First-principles data

GeSeTe$_{3}$Zr (Cmc2$_{1}$) by r2SCAN+rVV10 → in-plane m*$_{h}$,min 0.46 m_0, maximum-to-minimum intralayer m$_{h}$* ratio 2.2